Simulation summary

compound  space group  case  functional  remark  result
hexagonal FeZr6Te2  P-62m  -  AM05  -  density of states within about 0.2 eV of the Fermi level 0.820 states/eV per atom
rhombohedral Cd2AsI  R-3m  -  PBE  -  density of states within about 0.2 eV of the Fermi level 0.242 states/eV per atom; mean Fermi velocity 5.749 10⁵ m/s
monoclinic NiPtIr2Si4  Pm  +1.2% isotropic strain within the (100) plane  PW91  -  density of states within about 0.2 eV of the Fermi level 0.173 states/eV per atom
tetragonal NiCo2Mn3  P4/mmm  -  PBEsol  -  density of states within about 0.2 eV of the Fermi level 0.866 states/eV per atom; spin polarisation near the Fermi level 52.59 %; largest spin moment on one atom 3.061 μB
trigonal PtSeTe  P3m1  -  vdW-DF2  doubtful: it relaxed to a cell whose proportions differ from the given one's by over 8%  density of states within about 0.2 eV of the Fermi level 0.311 states/eV per atom; mean Fermi velocity 4.036 10⁵ m/s
rhombohedral Al2RuBiO6  R3  lattice parameters set to BiRuFe2O6 values  PBEsol  -  density of states within about 0.2 eV of the Fermi level 0.454 states/eV per atom; spin polarisation near the Fermi level -96.35 %; largest spin moment on one atom 0.763 μB
rhombohedral Mn2S3  R-3c  -  LDA  not the ground state; doubtful  density of states within about 0.2 eV of the Fermi level 0.446 states/eV per atom; spin polarisation near the Fermi level -72.50 %
rhombohedral AuNiMn2Sb2  R3m  P = 2 GPa  LDA  -  density of states within about 0.2 eV of the Fermi level 0.338 states/eV per atom; spin polarisation near the Fermi level 6.54 %; largest spin moment on one atom 3.993 μB
shandite-type Pb2Rh3S2  -  +2% isotropic strain within the (0001) plane  PBEsol  -  density of states within about 0.2 eV of the Fermi level 0.589 states/eV per atom; energy relative to the unstrained cell 8.766 meV/atom; mean in-plane stress, positive in tension 3.522 GPa
tetragonal Cu4PtPdCo2  P4mm  -  PBE  -  density of states within about 0.2 eV of the Fermi level 0.744 states/eV per atom; spin polarisation near the Fermi level -50.67 %; largest spin moment on one atom 1.777 μB
B2 TiCu  Pm-3m  started as CsCl type  AM05  -  density of states within about 0.2 eV of the Fermi level 1.856 states/eV per atom; mean Fermi velocity 2.022 10⁵ m/s
orthorhombic Cu4CaLi  Cmmm  under biaxial strain of +1.5% in the (100) plane, other dimensions fixed  AM05  -  density of states within about 0.2 eV of the Fermi level 0.396 states/eV per atom; energy relative to the unstrained cell 2.796 meV/atom; mean in-plane stress, positive in tension 1.882 GPa
RbYAl8  C2/m  +1.5% biaxial strain in the (010) plane  r2SCAN  -  density of states within about 0.2 eV of the Fermi level 0.236 states/eV per atom
hexagonal AgNb  P63/mmc  -  PBE  -  density of states within about 0.2 eV of the Fermi level 1.098 states/eV per atom; mean Fermi velocity 2.426 10⁵ m/s
Pd4AuAgSn4  Pm  +3% shear strain between [100] and [010]  r2SCAN  -  density of states within about 0.2 eV of the Fermi level 0.327 states/eV per atom; energy relative to the unstrained cell 0.943 meV/atom; shear stress 0.551 GPa
Ti2SiGe  C2/m  -3.6% biaxial strain in the (010) plane, other dimensions held  PBEsol  -  density of states within about 0.2 eV of the Fermi level 0.469 states/eV per atom; energy relative to the unstrained cell 41.41 meV/atom; mean in-plane stress, positive in tension -13.23 GPa
La2PtAuAl6  Cm  at 2 GPa  PBEsol  doubtful  density of states within about 0.2 eV of the Fermi level 0.365 states/eV per atom
hexagonal Pt6GeSi2  P-62m  -  PBEsol+SOC  -  density of states within about 0.2 eV of the Fermi level 0.225 states/eV per atom
ScNbH2  Pmmm  +3.6% biaxial strain in the (100) plane, other dimensions held  PBE  -  density of states within about 0.2 eV of the Fermi level 0.472 states/eV per atom; energy relative to the unstrained cell 24.52 meV/atom; mean in-plane stress, positive in tension 8.960 GPa
cubic AlFe3H  Pm-3m  -  LDA  -  density of states within about 0.2 eV of the Fermi level 0.978 states/eV per atom; spin polarisation near the Fermi level -58.69 %; largest spin moment on one atom 1.985 μB
PtSn4-type Sn4Ir  -  +0.75% isotropic strain within the (001) plane  PBE  -  density of states within about 0.2 eV of the Fermi level 0.383 states/eV per atom
rhombohedral ordered InTe0.5S0.5  R-3m  -  PBEsol  -  density of states within about 0.2 eV of the Fermi level 0.469 states/eV per atom; mean Fermi velocity 7.537 10⁵ m/s
CsCl-type RuSc  -  +1.5% isotropic strain within the (001) plane  r2SCAN  -  density of states within about 0.2 eV of the Fermi level 0.846 states/eV per atom; mean Fermi velocity 5.503 10⁵ m/s; energy relative to the unstrained cell 5.901 meV/atom; mean in-plane stress, positive in tension 4.173 GPa
La2Ag4ZnPb  R-3m  on the lattice of La2Ag4ZnGa  PBE  -  density of states within about 0.2 eV of the Fermi level 0.457 states/eV per atom